First-principles data

Task: estimate the r2SCAN+rVV10 shifted to the HSE06 gap result for NaTlGa2Cl8 [R-3].
Answer: refractive index n (λ → ∞) 1.77, high-frequency dielectric constant 3.12, RI at 589 nm 1.79, long-wavelength birefringence 0.006, refractive-index anisotropy at 589 nm 0.007 and Abbe number 39

Q: What does r²SCAN give for LaFeRhSi2 [I-4m2]?
A: The bare plasma frequency ω_pl is 2.49 eV, the Fermi-surface rms average of v_F is 2.66 ×10⁵ m/s, the ρ_0λ product is 23.2 ×10⁻¹⁶ Ω m², the ω_p,min is 2.24 eV, the maximum plasma frequency is 2.91 eV and the ρ_0λ along the best axis is 18.3 ×10⁻¹⁶ Ω m².

Q: What does r²SCAN give for hexagonal intermetallic Hf3Rh2Sn3 [P-62m, no. 189]?
A: The electron occupation of the 5d subshell per hafnium atom is 3.0, the band center ε_5d − E_F of occupied Hf states is -2.97 eV, the electron occupation of the 4d subshell per rhodium atom is 8.3, the band center ε_4d − E_F of occupied Rh states is -3.15 eV, the electron occupation of the 5s subshell per tin atom is 1.3 and the band center ε_5s − E_F of occupied Sn states is -8.14 eV.

Task: estimate the r2SCAN shifted to the HSE06 gap result for hexagonal FeCaOS [P63mc, no. 186].
Answer: ordinary-ray index of refraction at a wavelength of 589 nm 2.36 and refractive index n in the crystallographic c direction at λ = 589 nm 2.10

Task: estimate the r²SCAN result for trigonal K3Na2ZnF9 (potassium sodium zinc fluoride) [P-3m1, no. 164].
Answer: net magnetization 0.1 μB per atom

Q: What does r²SCAN give for MnAuAl [P4/mmm]?
A: The lightness in the CIE L*a*b* color space is 81, the CIE 1976 a* coordinate is -3, the color parameter b* is 5 and the chroma C* is 6.

Q: What does r²SCAN give for Pd2AuGa4 [C2/m]?
A: The density of states at the Fermi energy including spin-orbit interaction is 0.32 per eV per atom.

Q: What does r²SCAN give for monoclinic KHC3O2 [P21/c, no. 14]?
A: The H NQCC (absolute value) is 0.194 MHz and the highest H NQR frequency is 0.151 MHz.

Q: What does r²SCAN give for hexagonal ordered Zr0.5Ti0.5Sb0.5As0.5 [P63mc, no. 186]?
A: The ε″ (interband, 0.5 eV) is 53, the ε″ (interband, 0.75 eV) is 40, the ε″ (interband, 1 eV) is 33, the ε″ (interband, 1.25 eV) is 25, the ε″ (interband, 1.5 eV) is 22 and the ε″ (interband, 2 eV) is 18.

Q: What does r²SCAN give for tetragonal NiMgBN [P4/nmm, no. 129]?
A: The real part of the dielectric function at 633 nm is 7.5 and the imaginary dielectric function ε_2(633 nm) is 10.

Task: estimate the r2SCAN+rVV10 result for monoclinic Au2TiTe3 (gold titanium telluride) [C2/m, no. 12].
Answer: bulk modulus B_0 51 GPa

Q: What does r2SCAN+U give for FrVOF3 [Pbam]?
A: The avg. Bader charge (Fr) is 0.95 e, the avg. Bader charge (V) is 2.24 e, the avg. Bader charge (O) is -0.89 e and the avg. Bader charge (F) is -0.76 e.